Simulation summary

We ran r2SCAN on HSE06 geometries on C on B's site next to C on N's site in BN (space group F-43m) (charge +1, spin 1/2, about Cs symmetry, nucleus: C with 1 C at 1.50 Å and 3 N at 1.51 to 1.52 Å, part of the defect, 1.5 Å from the atom with the most spin) and found that its spin density integrated over the atom's Voronoi cell is -0.005 electrons.

When Zr on Hf's site next to a vacancy of O in HfO2 (space group Pca21) (charge -1, spin 1/2, on the O site with 4 Hf at a mean 2.18 Å, about C1 symmetry, nucleus: Hf with 7 O at 2.04 to 2.22 Å, 3.93 Å from the atom with the most spin) is calculated with HSE (remark: the electron may be partly the host's own), the spin density integrated over the atom's Voronoi cell is 0.005 electrons and the d-orbital spin population in the atom's PAW sphere is 0.004 electrons.

We ran HSE on the La–Ta complex (LaZr–TaHf) in ordered Hf0.5Zr0.5O2 (space group Pc, monoclinic) (polar orthorhombic phase, Hf and Zr in alternate (001) planes, charge -1, spin 1/2, about C1 symmetry, nucleus: Hf with 7 O at 2.05 to 2.26 Å, 3.83 Å from the atom with the most spin) and found that its spin density integrated over the atom's Voronoi cell is 0.004 electrons and its d-orbital spin population in the atom's PAW sphere is 0.003 electrons.

When the Y–H complex (Y_Al–H_i) in wurtzite aluminum nitride (space group P63mc, hexagonal) (charge 0, spin 1/2, about Cs symmetry, nucleus: Y with 1 H at 2.15 Å and 5 N at 2.16 to 2.90 Å, part of the defect, 2.15 Å from the atom with the most spin) is calculated with DD-PBE0 on HSE06 geometries (remark: this charge is never the stable one), the spin density integrated over the atom's Voronoi cell is 0.019 electrons.

We ran PBEsol on HSE06 geometries on Mg replacing Si (MgSi) in 3C-silicon carbide (3C polytype, charge -1, spin 1/2, about C3v symmetry, nucleus: Si with 4 C at 1.86 to 1.89 Å, 1.86 Å from the atom with the most spin, mean of 3 alike) and found that its spin density integrated over the atom's Voronoi cell is 0.008 electrons.

We ran HSE on Ga on Ge's site next to a vacancy of Ge in diamond-cubic Ge (space group Fd-3m) (at the measured lattice, charge 0, spin 1/2, about Cs symmetry, nucleus: Ge with 4 Ge at 2.45 to 2.48 Å, 2.48 Å from the atom with the most spin, mean of 2 alike) (remark: sensitive to the k-mesh) and found that its spin density integrated over the atom's Voronoi cell is 0.050 electrons, its integrated s spin density inside the atomic PAW sphere is 0.003 electrons, its p-orbital spin population in the atom's PAW sphere is 0.020 electrons and its d-orbital spin population in the atom's PAW sphere is 0.003 electrons.

We ran r2SCAN on HSE06 geometries on Os replacing Si (OsSi) in β-silicon nitride (space group P63/m, hexagonal) (charge +1, spin 1/2, about Cs symmetry, nucleus: Os with 4 N at 1.84 to 1.96 Å, part of the defect and with the most spin) and found that its spin density integrated over the atom's Voronoi cell is 0.540 electrons.

When the Nb–O complex (Nb_Zr–O_i) in m-zirconia (charge 0, spin 1/2, about C1 symmetry, nucleus: Zr with 7 O at 2.06 to 2.30 Å, 3.13 Å from the atom with the most spin) is calculated with r2SCAN on HSE06 geometries (remark: this charge is never the stable one), the spin density integrated over the atom's Voronoi cell is -0.008 electrons.